transition-state theory on rev-vdW-DF2//r²SCAN+rVV10 (no better than guessing on published processes) predicts that the initial uptake of HfCl4 after the inhibitor 1,2,4-triazole (100 Pa; a full layer wherever it stays) on bare W(110) surface relative to amorphous SiO2 with 4.1 OH nm⁻² (precursor partial pressure 10 Pa) (remark: this method missed its lab check on sticking probabilities; first steps on ideal surfaces, not a film's selectivity; one patch of a glass that a learned potential made; the slab has a lower form; this approach missed its lab check on selectivity; uptake on W(110) may be too high) has a log10 of the ratio of the uptake rate on W(110) to that on SiO2 at 150 °C of 0.1 and a log10 of the ratio of the uptake rate on W(110) to that on SiO2 at 250 °C of -0.1.